Computed values

- YFeNi3Pt (space group P-6m2): SevenNet-0 (machine-learned potential) (remark: doubtful: the cell and its end members may not have kept one structure) energy relative to the composition-weighted average of YFeNi4 and YFePt4 in their P-6m2 forms -33.38 meV atom⁻¹